We ran WC on In2 Li1 (space group P3̄m1, trigonal) (remark: doubtful) and found that its density of states within about 0.2 eV of the Fermi energy is 0.292 states/eV per atom.

We ran LDA on In1 S1 (space group Fm3̄m, cubic) and found that its density of states within about 0.2 eV of the Fermi energy is 0.470 states/eV per atom, its mean Fermi speed is 8.227 10⁵ m/s, its Voigt–Reuss–Hill shear modulus is 17.30 GPa, its VRH Young's modulus is 48.11 GPa, its second-order elastic constant C11 is 96.50 GPa and its second-order elastic constant C12 is 61.77 GPa.

We ran LDA on C3 Ta2 V1 (space group Immm, orthorhombic) ((100)-plane biaxial strain: -0.75%) and found that its density of states within about 0.2 eV of the Fermi energy is 0.411 states/eV per atom, its energy relative to the unstrained structure is 2.883 meV per atom and its average in-plane stress (σxx + σyy)/2 (tensile > 0) is -5.509 GPa.

We ran LDA on Hf1 N5 Ti2 V2 (space group R3̄m, rhombohedral) (uniaxial [0001] strain of -1.6%) and found that its density of states within about 0.2 eV of the Fermi energy is 0.504 states/eV per atom.

We ran PBEsol on ordered LiIn₀.₅Al₀.₅ (space group Fm3̄m, cubic) and found that its density of states within about 0.2 eV of the Fermi energy is 0.294 states/eV per atom and its mean Fermi speed is 11.28 10⁵ m/s.

When As1 I1 Mo1 (space group R3m, rhombohedral) (uniaxial [11̄00] strain of +2%) is calculated with PBE+D3(BJ), the density of states within about 0.2 eV of the Fermi energy is 0.243 states/eV per atom, the mean Fermi speed is 3.472 10⁵ m/s, the energy relative to the unstrained structure is 3.260 meV per atom and the σ (uniaxial, tension positive) is 2.492 GPa.

We ran PW91 on Al5 Ti3 (space group Pmmm, orthorhombic) ((010)-plane biaxial strain: +3%) and found that its density of states within about 0.2 eV of the Fermi energy is 0.654 states/eV per atom.

When Tl3Mg (space group P63/mmc) (+1.5% uniaxial strain along [11-20]) is calculated with r²SCAN (remark: doubtful), the density of states within about 0.2 eV of the Fermi energy is 0.426 states/eV per atom.

We ran r²SCAN on Al2 Au1 In1 P4 (space group Pmm2, orthorhombic) (uniaxial [010] strain of -2.4%) and found that its density of states within about 0.2 eV of the Fermi energy is 0.285 states/eV per atom.

When P1 S3 Ti1 (space group R3̄, rhombohedral) ((0001)-plane biaxial strain: +2%, cell clamped out of plane) is calculated with PBE+D3(BJ), the density of states within about 0.2 eV of the Fermi energy is 0.464 states/eV per atom, the DOS spin polarization near EF is 3.71 %, the maximum local spin moment is 0.499 μB, the energy relative to the unstrained structure is 6.769 meV per atom and the average in-plane stress (σxx + σyy)/2 (tensile > 0) is 3.052 GPa.

When WMoP2Cl2 (space group P-6m2) (at 1.5 GPa) is calculated with PBE, the density of states within about 0.2 eV of the Fermi energy is 0.669 states/eV per atom.

When PdNiSi2 (space group Pmc21) (-3% biaxial strain in the (100) plane) is calculated with PBE, the density of states within about 0.2 eV of the Fermi energy is 0.239 states/eV per atom, the energy relative to the unstrained structure is 14.89 meV per atom and the average in-plane stress (σxx + σyy)/2 (tensile > 0) is -5.590 GPa.

We ran RPBE on Mn3Sn (space group P63/mmc) (no spin) and found that its density of states within about 0.2 eV of the Fermi energy is 2.568 states/eV per atom.

When Mo1 N2 Ti1 (space group P6̄m2, hexagonal) is calculated with r²SCAN, the density of states within about 0.2 eV of the Fermi energy is 0.481 states/eV per atom.

When Ag1 Nb1 (space group Pmma, orthorhombic) is calculated with PBE, the density of states within about 0.2 eV of the Fermi energy is 0.649 states/eV per atom and the mean Fermi speed is 4.393 10⁵ m/s.

Experiment gives Fe4 N1 (γ', Pm-3m) an ordered moment of 2.01 μB (for Fe, Fe(II) face-centre site, neutron or hyperfine field). When Fe4 N1 (space group P4̄3m, cubic) is calculated with PBE, the density of states within about 0.2 eV of the Fermi energy is 1.177 states/eV per atom, the DOS spin polarization near EF is -58.64 % and the maximum local spin moment is 1.795 μB.

When N1 Ti1 is calculated with PBE+SOC, the density of states within about 0.2 eV of the Fermi energy is 0.408 states/eV per atom and the mean Fermi speed is 7.207 10⁵ m/s.

We ran LAK on Ba1 Cr1 Sb2 (space group I4/mmm, tetragonal) (pressure: 2 GPa) and found that its density of states within about 0.2 eV of the Fermi energy is 0.621 states/eV per atom and its maximum local spin moment is 3.676 μB.

When LaPd2Ge2 (space group I4/mmm) (-4.5% uniaxial strain along [001]) is calculated with revTPSS, the density of states within about 0.2 eV of the Fermi energy is 0.480 states/eV per atom.

When Hf1 Se2 Sn1 Te2 (space group P2/m, monoclinic) (lattice parameters set to HfPtSe₂Te₂ values) is calculated with rVV10, the density of states within about 0.2 eV of the Fermi energy is 0.430 states/eV per atom.

We ran LDA on Bi2 Fe1 Mn1 O6 (space group R3, rhombohedral) ((0001)-plane biaxial strain: +3%, cell clamped out of plane) and found that its density of states within about 0.2 eV of the Fermi energy is 0.481 states/eV per atom, its DOS spin polarization near EF is -92.08 % and its maximum local spin moment is 3.520 μB.

We ran PBE on Hg1 Na2 (space group I4/mcm, tetragonal) (remark: doubtful) and found that its density of states within about 0.2 eV of the Fermi energy is 0.432 states/eV per atom.

When Au1 Bi3 Ga2 (space group P6/mmm, hexagonal) is calculated with PBEsol, the density of states within about 0.2 eV of the Fermi energy is 0.483 states/eV per atom.

We ran r²SCAN on Cr1 Hf1 N1 (space group Cmmm, orthorhombic) and found that its density of states within about 0.2 eV of the Fermi energy is 0.622 states/eV per atom, its DOS spin polarization near EF is 15.11 % and its maximum local spin moment is 1.989 μB.

When C1 Cr1 Ta1 V1 (space group P3̄m1, trigonal) (pressure: 3 GPa) is calculated with LDA, the density of states within about 0.2 eV of the Fermi energy is 0.719 states/eV per atom.

We ran LDA on Ag2 Al2 Au3 Cu2 (space group P3m1, trigonal) (pressure: 4.5 GPa) and found that its density of states within about 0.2 eV of the Fermi energy is 0.269 states/eV per atom.

We ran WC on Ti2SiGe3 (space group C2) and found that its density of states within about 0.2 eV of the Fermi energy is 0.367 states/eV per atom.

When Al1 Cu1 Ni1 (space group F4̄3m, cubic) is calculated with PW91, the density of states within about 0.2 eV of the Fermi energy is 0.503 states/eV per atom and the mean Fermi speed is 6.904 10⁵ m/s.

When NbTiS4 (space group P-6m2) is calculated with r2SCAN+rVV10, the density of states within about 0.2 eV of the Fermi energy is 0.470 states/eV per atom.

When Co1 Hf1 Ni2 Si4 (space group Pm, monoclinic) (uniaxial [100] strain of -1%) is calculated with PBEsol, the density of states within about 0.2 eV of the Fermi energy is 0.479 states/eV per atom, the energy relative to the unstrained structure is 0.451 meV per atom and the σ (uniaxial, tension positive) is -0.976 GPa.

We ran PBE on Se5 Ta2 (space group Cmmm, orthorhombic) and found that its density of states within about 0.2 eV of the Fermi energy is 0.592 states/eV per atom.

Measurements on FeCo (Pm-3m) find an ordered moment of 3 μB (B2, for Fe, ordered alloy, approximate value, polarised neutron diffraction). When B2 FeCo (space group Pm-3m) is calculated with AM05, the density of states within about 0.2 eV of the Fermi energy is 0.773 states/eV per atom, the mean Fermi speed is 3.193 10⁵ m/s, the DOS spin polarization near EF is -62.59 % and the maximum local spin moment is 2.748 μB.